Simulation summary

Compound; Case; Functional; Remark; Minimum log10 ratio of the uptake rate on Mo(110) to that on SiO2 at 250 °C; Minimum log10 ratio of the uptake rate on Mo(110) to that on SiO2 at 350 °C; Upper limit of log10(R_Mo(110)/R_SiO2) for uptake at 250 °C; Upper limit of log10(R_Mo(110)/R_SiO2) for uptake at 350 °C
bare Mo(110) surface relative to amorphous SiO2 with 4.1 OH nm⁻²; "initial uptake of bis(tert-butylimido)bis(dimethylamido)molybdenum after the inhibitor bis(dimethylamino)dimethylsilane (100 Pa; a layer with a one-molecule gap in each cell wherever it stays), precursor partial pressure 10 Pa"; transition-state theory on optB88-vdW//r2SCAN+rVV10 (no better than guessing on published processes); "r2SCAN+rVV10 missed its lab check on sticking probabilities; first steps on ideal surfaces, not a film's selectivity; one patch of a glass that a learned potential made; the limits are for a further step that takes 1 s or no time; the slab has a lower form; this approach missed its lab check on selectivity; uptake on Mo(110) is rough; uptake on SiO2 is rough"; 0.2; -1.7; 4.4; 5.5